Q: What does HSE06 on r2SCAN+rVV10 geometries give for ZrO2:Sc (Pca2₁, 6.25% cation-site substitution, 1.56% of O sites vacant for charge balance) (biaxially strained (0%) (001) film, single Zr30Sc2O63 SQS, coherent polarization reversal by exchange of the polar and nonpolar spacer layers) (remark: not checked against measurements)?
A: The switching barrier is 34.5 meV per formula unit.

Task: estimate the LDA result for HfO2:Ba (Pca2₁, 3.12% cation-site substitution, 1.56% of O sites vacant for charge balance) (biaxially strained (0%) (001) film, single Hf31BaO63 SQS, coherent polarization reversal through the tetragonal structure) (remark: not checked against measurements; the tetragonal structure is distorted).
Answer: switching barrier 72.8 meV per formula unit, energy of the reversed state relative to the start, with the dopants left in place 49.8 meV per formula unit and spontaneous polarization (half the charge switched along c) 50.6 μC/cm²

Q: What does LDA give for polar orthorhombic (Pca21) Hf0.5Zr0.5O2 with Y on 6.25% of the cation sites and compensating vacancies on 1.56% of the O sites ((111) film at +2% biaxial strain, one quasi-random Hf15Zr15Y2O63 cell, lowest unconstrained path found for polarization reversal in 32 formula units) (remark: not checked against measurements)?
A: The switching barrier is 16.6 meV per formula unit.

Task: estimate the HSE06 on r2SCAN+rVV10 geometries result for Hf0.5Zr0.5O2:Ce (Pca2₁, Ce on 9.38% of cation sites) (stress-free cell, one SQS of composition Zr15Hf14Ce3O64, uniform +P to -P reversal, polar ↔ spacer layers) (remark: not checked against measurements; may be too low, as this method's own top may lie elsewhere; another path to the same state is lower).
Answer: switching barrier 37.6 meV per formula unit

Q: What does PBEsol give for Hf0.5Zr0.5O2:Sc (Pca2₁, 6.25% cation-site substitution, 1.56% of O sites vacant for charge balance) (biaxially strained (-3%) (001) film, single Hf15Zr15Sc2O63 SQS, coherent polarization reversal by exchange of the polar and nonpolar spacer layers) (remark: not checked against measurements)?
A: The switching barrier is 54.4 meV per formula unit, the energy of the reversed state relative to the start, with the dopants left in place is 20.8 meV per formula unit and the spontaneous polarization (half the charge switched along c) is 58.8 μC/cm².

Task: estimate the HSE06 on r2SCAN+rVV10 geometries result for wurtzite Ga0.75Sc0.25N with Y on 12.5% of the cation sites (stress-free, one quasi-random Ga30Sc12Y6N48 cell, uniform polarization reversal through the layered hexagonal structure) (remark: not checked against measurements).
Answer: switching barrier 194.9 meV per formula unit

Q: What does HSE06 on r2SCAN+rVV10 geometries give for Er-doped wurtzite AlN with Er on 50% of cation sites (0 GPa, one Al24Er24N48 quasirandom supercell, spatially uniform +P to −P switching through P6_3/mmc) (remark: not checked against measurements)?
A: The switching barrier is 140.7 meV per formula unit.

Q: What does PBEsol give for Lu/Ta co-substituted Pca2₁ Hf0.5Zr0.5O2 (Lu on 6.25% of cation sites, Ta on 6.25% of cation sites) (fully relaxed, one Hf14Zr14Lu2Ta2O64 SQS, uniform shift-across (SA) switching path through Pbcm, O passing through the cation planes) (remark: not checked against measurements)?
A: The switching barrier is 149.6 meV per formula unit, the energy of the reversed state relative to the start, with the dopants left in place is 0.1 meV per formula unit and the spontaneous polarization (half the charge switched along c) is 66.9 μC/cm².

Q: What does r²SCAN give for polar orthorhombic ZrO2 whose cation sites are 3.12% Al and 3.12% Y, with 1.56% of the O sites vacant to compensate (zero stress, one Zr30AlYO63 SQS supercell, coherent switching path through the t-phase) (remark: not checked against measurements)?
A: The switching barrier is 26.4 meV per formula unit, the energy of the reversed state relative to the start, with the dopants left in place is 11.2 meV per formula unit and the spontaneous polarization (half the charge switched along c) is 41.7 μC/cm².

Q: What does HSE06 on r2SCAN+rVV10 geometries give for B-doped wurtzite GaN with B on 8.33% of cation sites (film orientation (0001), -3% biaxial strain, single quasi-random Ga44B4N48 supercell, lowest unconstrained path located for switching 48 formula units) (remark: not checked against measurements)?
A: The switching barrier is 118.8 meV per formula unit.

Task: estimate the HSE06 on r2SCAN+rVV10 geometries result for Hf0.5Zr0.5O2:Gd (Pca2₁, 6.25% cation-site substitution, 1.56% of O sites vacant for charge balance) (biaxially strained (-3%) (111) film, single Hf15Zr15Gd2O63 SQS, coherent polarization reversal by exchange of the polar and nonpolar spacer layers) (remark: not checked against measurements).
Answer: switching barrier 30.9 meV per formula unit

Task: estimate the r2SCAN+rVV10 result for B-doped wurtzite GaN with B on 2.08% of cation sites (0 GPa, one Ga47BN48 quasirandom supercell, spatially uniform +P to −P switching through P6_3/mmc) (remark: not checked against measurements).
Answer: switching barrier 481.3 meV per formula unit and energy of the reversed state relative to the start, with the dopants left in place 0.0 meV per formula unit

Q: What does LDA give for Ga-doped wurtzite AlN with Ga on 50% of cation sites (stress-free, single Al24Ga24N48 special quasirandom structure, lowest-barrier path found without constraints for polarization reversal in 48 formula units) (remark: not checked against measurements)?
A: The switching barrier is 108.4 meV per formula unit.

Q: What does r²SCAN give for substoichiometric polar Pca2_1 Hf0.75Zr0.25O2 with uncompensated oxygen vacancies occupying 1.56% of the O sublattice (fully relaxed, one Hf24Zr8O63 SQS, uniform shift-across (SA) switching path through Pbcm, O passing through the cation planes) (remark: not checked against measurements)?
A: The switching barrier is 164.8 meV per formula unit, the energy of the reversed state relative to the start, with the dopants left in place is 2.0 meV per formula unit and the spontaneous polarization (half the charge switched along c) is 68.4 μC/cm².

Task: estimate the r²SCAN result for HfO2:In (Pca2₁, 6.25% cation-site substitution, 1.56% of O sites vacant for charge balance) (stress-free, single Hf30In2O63 special quasirandom structure, lowest-barrier path found without constraints for polarization reversal in 32 formula units) (remark: not checked against measurements).
Answer: switching barrier 57.1 meV per formula unit

Q: What does r2SCAN+rVV10 give for Yb-doped wurtzite AlN with Yb on 33.3% of cation sites (0 GPa, one Al32Yb16N48 quasirandom supercell, spatially uniform +P to −P switching through P6_3/mmc) (remark: not checked against measurements)?
A: The switching barrier is 179.6 meV per formula unit, the energy of the reversed state relative to the start, with the dopants left in place is 1.8 meV per formula unit and the spontaneous polarization (half the charge switched along c) is 107.7 μC/cm².

Task: estimate the r2SCAN+rVV10 result for polar orthorhombic (Pca21) HfO2 (biaxial strain -2% in the (101) film plane, domain-wall-free switching through Pbcm with oxygen anions penetrating the cation planes) (remark: not checked against measurements).
Answer: switching barrier 145.3 meV per formula unit, spontaneous polarization (half the charge switched along c) 66.7 μC/cm² and spontaneous polarization (normal to the film) 49.0 μC/cm²

Task: estimate the LDA result for polar orthorhombic (Pca21) Hf0.5Zr0.5O2 with Y on 6.25% of the cation sites, compensating vacancies on 1.56% of the O sites and uncompensated vacancies on 1.56% of the O sites (stress-free, one quasi-random Hf15Zr15Y2O62 cell, uniform polarization reversal with oxygen crossing the cation planes, through Pbcm) (remark: not checked against measurements).
Answer: switching barrier 144.5 meV per formula unit, energy of the reversed state relative to the start, with the dopants left in place 9.1 meV per formula unit and spontaneous polarization (half the charge switched along c) 65.9 μC/cm²

Task: estimate the LDA result for ZrO2:Ba (Pca2₁, 3.12% cation-site substitution, 1.56% of O sites vacant for charge balance) (film orientation (001), -2% biaxial strain, single quasi-random Zr31BaO63 supercell, lowest unconstrained path located for switching 32 formula units) (remark: not checked against measurements; the path passes a structure below both polar states).
Answer: switching barrier 27.5 meV per formula unit

Task: estimate the r2SCAN+rVV10 result for wurtzite-type GaN substituted with magnesium on 12.5% of the cation sites and compensating nitrogen vacancies on 4.17% of the nitrogen sites (stress-free, single Ga42Mg6N46 special quasirandom structure, lowest-barrier path found without constraints for polarization reversal in 48 formula units) (remark: not checked against measurements).
Answer: switching barrier 93.9 meV per formula unit

Task: estimate the r²SCAN result for ZnO in the B4 (wurtzite) structure ((0001) film, biaxial strain ε = -2%, lowest-lying unconstrained +P to −P path found, 48 f.u.) (remark: not checked against measurements).
Answer: switching barrier 73.1 meV per formula unit

Q: What does r2SCAN+rVV10 give for wurtzite GaN with Gd on 16.7% of the cation sites ((0001) film at +3% biaxial strain, one quasi-random Ga40Gd8N48 cell, uniform polarization reversal through the layered hexagonal structure) (remark: not checked against measurements)?
A: The switching barrier is 337.5 meV per formula unit and the energy of the reversed state relative to the start, with the dopants left in place is 1.4 meV per formula unit.

Q: What does PBEsol give for orthorhombic Pca2_1 HfO2 doped with Si on 6.25% of the cation sites, with uncompensated vacancies on 3.12% of the O sites (zero stress, one Hf30Si2O62 SQS supercell, coherent switching path through the t-phase) (remark: not checked against measurements; the tetragonal structure is distorted)?
A: The switching barrier is 69.3 meV per formula unit, the energy of the reversed state relative to the start, with the dopants left in place is 43.2 meV per formula unit and the spontaneous polarization (half the charge switched along c) is 47.2 μC/cm².

Q: What does LDA give for ZrO2:Ce (Pca2₁, Ce on 6.25% of cation sites) (biaxially strained (+3%) (111) film, single Zr30Ce2O64 SQS, coherent polarization reversal by exchange of the polar and nonpolar spacer layers) (remark: not checked against measurements)?
A: The switching barrier is 7.4 meV per formula unit, the energy of the reversed state relative to the start, with the dopants left in place is 0.0 meV per formula unit and the spontaneous polarization (half the charge switched along c) is 43.8 μC/cm².

Q: What does HSE06 on r2SCAN+rVV10 geometries give for In-substituted wurtzite ZnO (cation-site fraction 4.17%) with compensating cation vacancies (cation-site fraction 2.08%) (stress-free, single Zn45In2O48 special quasirandom structure, lowest-barrier path found without constraints for polarization reversal in 48 formula units) (remark: not checked against measurements)?
A: The switching barrier is 40.7 meV per formula unit.

Q: What does PBEsol give for wurtzite GaN with La on 8.33% of the cation sites ((0001) film at +3% biaxial strain, one quasi-random Ga44La4N48 cell, lowest unconstrained path found for polarization reversal in 48 formula units) (remark: not checked against measurements)?
A: The switching barrier is 71.7 meV per formula unit.

Q: What does LDA give for polar orthorhombic (Pca21) ZrO2 with Ga on 6.25% of the cation sites and F on 3.12% of the anion sites (zero stress, one Zr30Ga2O62F2 SQS supercell, coherent switching path through the t-phase) (remark: not checked against measurements)?
A: The switching barrier is 37.5 meV per formula unit, the energy of the reversed state relative to the start, with the dopants left in place is 25.9 meV per formula unit and the spontaneous polarization (half the charge switched along c) is 48.5 μC/cm².

Task: estimate the r²SCAN result for Hf0.5Zr0.5O2:Ti (Pca2₁, Ti on 12.5% of cation sites) (zero stress, one Hf14Zr14Ti4O64 SQS supercell, coherent switching path through the t-phase) (remark: not checked against measurements; the band's highest image may be no saddle; the tetragonal structure is distorted).
Answer: switching barrier 46.7 meV per formula unit

Q: What does r²SCAN give for wurtzite AlN with Dy on 4.17% of the cation sites (stress-free, one quasi-random Al46Dy2N48 cell, uniform polarization reversal through the layered hexagonal structure) (remark: not checked against measurements)?
A: The switching barrier is 237.8 meV per formula unit, the energy of the reversed state relative to the start, with the dopants left in place is 0.0 meV per formula unit and the spontaneous polarization (half the charge switched along c) is 131.5 μC/cm².

Q: What does PBEsol give for Hf0.5Zr0.5O2:Er (Pca2₁, 6.25% cation-site substitution, 1.56% of O sites vacant for charge balance) (zero stress, one Hf15Zr15Er2O63 SQS supercell, coherent switching path through the t-phase) (remark: not checked against measurements)?
A: The switching barrier is 43.7 meV per formula unit, the energy of the reversed state relative to the start, with the dopants left in place is 13.4 meV per formula unit and the spontaneous polarization (half the charge switched along c) is 49.6 μC/cm².

Q: What does PBEsol give for polar orthorhombic (Pca21) ZrO2 with Al on 6.25% of the cation sites and F on 3.12% of the anion sites (fully relaxed, one Zr30Al2O62F2 SQS, uniform shift-across (SA) switching path through Pbcm, O passing through the cation planes) (remark: not checked against measurements)?
A: The switching barrier is 123.9 meV per formula unit, the energy of the reversed state relative to the start, with the dopants left in place is 5.5 meV per formula unit and the spontaneous polarization (half the charge switched along c) is 70.8 μC/cm².

Task: estimate the PBEsol result for polar orthorhombic (Pca21) Hf0.5Zr0.5O2 with Si on 6.25% of the cation sites (stress-free, one quasi-random Hf15Zr15Si2O64 cell, uniform polarization reversal with oxygen crossing the cation planes, through Pbcm) (remark: not checked against measurements).
Answer: switching barrier 181.7 meV per formula unit, energy of the reversed state relative to the start, with the dopants left in place -2.0 meV per formula unit and spontaneous polarization (half the charge switched along c) 80.0 μC/cm²